Formula  Space group  System  Theory  Result
(100) H4K2Pt surface  P42/mnm  11.1 Å slab  HISS  IP 5.84 eV
Pt4Ag  C2/m  (001) surface, 12.0 Å film  PBEsol  average DOS within approximately ±0.2 eV of the Fermi level 1.508 states/eV per atom